Simulation summary

| formula | symmetry | case | theory | remark | result |
|---|---|---|---|---|---|
| Mo-Co compound MoCo | P4/mmm, tetragonal | (101)-oriented surface, thickness t = 4.3 Å | PBEsol | - | near-Fermi-level density of states (DOS, window half-width ≈ 0.2 eV) 1.339 states/eV per atom |
| In<sub>3</sub>AlGa<sub>2</sub>S<sub>3</sub>Se<sub>3</sub> | Cm, monoclinic | - | r2SCAN+rVV10 | doubtful: it includes the strain energy of another functional's geometry | formation enthalpy -0.72 eV per atom |